First-principles data

Crystal	Symmetry	Case	Theory	Remark	Result
In₇As₂Sb₅	C2/m	neutral Sb antisite on the As site, 42-atom simulation cell	r²SCAN	-	mean outward shift of the defect site's first shell of neighbours 0.137 Å; largest shift of a host atom 0.149 Å
Pt₄Ag₂Se₃S₃	P3m1	-	PET-OMat-S+D3(BJ) (machine-learned potential)	-	bulk modulus 78 GPa
V5Pd	C2/m	Pt substituting for Pd, 1 in 4	SOGGA	-	density of states within about 0.4 eV of the Fermi level 1.036 states/eV per atom
Hf₄TiN₅(110)	I4/m	t_film = 14.9 Å	MS-B86bl	-	work function 2.48 eV
Ti₂ZnGe₃(110)	Amm2	t_film = 7.7 Å	HSE06	-	calculated band gap 0.00 eV
CaHf₂Ni₉	C2/m	-	r²SCAN	-	density of states within about 0.4 eV of the Fermi level 0.870 states/eV per atom; spin polarisation near the Fermi level -26.12 %; largest spin moment on one atom 0.308 μB
CaSnS₂(101)	P4/nmm	t_film = 7.6 Å	HSE06	-	surface energy 0.47 J/m²
CaLa₂ThN₄(100)	I4/mmm	t_film = 10.2 Å	r2SCAN+D4	-	ionization potential 2.76 eV
SrMg₂In₉	P4/mmm	-	r2SCAN-L	-	density of states within about 0.4 eV of the Fermi level 0.452 states/eV per atom
LaGaSe₂	Pmn2₁	-	HSE06	-	calculated widest gap near the Fermi level 2.172 eV; calculated gap between filled and empty levels 2.172 eV
MgZrO3	R3c	-	HSE06	-	volume 11.4 Å³ per atom
Ta₃Nb₃W₂C₄	P3m1	Pb incorporated on the Ta sublattice (site 2 of 3), 1/12 substitution	HSE06	-	substitution energy 4.63 eV
Al₅PAs₄	Imm2	-	PBEsol	doubtful	mean electronic relative permittivity 9.308; long-wavelength refractive index (mean over directions) 3.051
In₃Ga₂Te₅(110)	I4/mmm	t_film = 9.1 Å	HSE06	-	work function 4.69 eV
In₃Bi₂SbS₆	Cm	-	r2SCAN+rVV10	-	mean electron mass 0.55 electron masses
CaWO4	I41/a	-	HSE06	-	calculated widest gap near the Fermi level 5.593 eV; calculated gap between filled and empty levels 5.593 eV
Sc₂O(001)	I4₁/amd	t_film = 12.0 Å	vdW-DF-cx	-	work function 2.21 eV
Mg₃Rh₂Zn₄(100)	C2/m	t_film = 16.6 Å	BLYP	doubtful: it includes the strain energy of another functional's geometry	surface energy 1.12 J/m²
InGaNAs	Cm	C incorporated on the N sublattice (next to 1 Ga and 3 In), 1/8 substitution	PBEsol	-	density of states within about 0.4 eV of the Fermi level 0.190 states/eV per atom
ZrTaCoSi2	I-4m2	Zn substituting for Co, 1 in 5	MACE-MPA-0 (machine-learned potential)	-	substitution energy 0.64 eV
LaPd9In2	P4/mmm	Cd substituting for In, 1 in 4	PBEsol	-	substitution energy 0.89 eV
PdS(112̄0)	P6₃/mmc	t_film = 10.8 Å	r²SCAN	-	density of states within about 0.2 eV of the Fermi level 0.504 states/eV per atom
Ga5Al3N6As2	P3m1	S substituting for As (next to 4 Ga), 1 in 6	LDA	-	density of states within about 0.4 eV of the Fermi level 0.086 states/eV per atom
Sr₃PdSn₃Bi₂	-	(101̄0) surface slab, ≈14-Å-thick layer with the outermost Sr substituted by Ba, indices in the ordered crystal's lattice basis	PBEsol	-	mean distance to the nearest neighbour 3.044 Å; height between the outermost atoms 12.83 Å; distance from a replaced site to the nearest atom of the rest of the film 3.173 Å